Crystal & Space group & System & Functional & Result \\
\hline
MoV$_2$Ge$_6$ & #21 & - & HSEsol & average DOS within approximately ±0.4 eV of the Fermi level 0.326 states/eV per atom \\
AlAuCa(100) slab & #129 & slab thickness = 19.3 Å & r2SCAN+SOC & surface energy per unit area 1.00 J m-2 \\
Ba2NiF6 & - & (0001) film, about 9 Å thick (on the ordered crystal's own axes), with Pb for the outermost Ba & TASK & ionization energy 5.54 eV \\
PtRhV$_6$ & #200 & point defect Fe$_{Rh}$, substitution level 1/4 & r2SCAN & average DOS within approximately ±0.4 eV of the Fermi level 1.006 states/eV per atom \\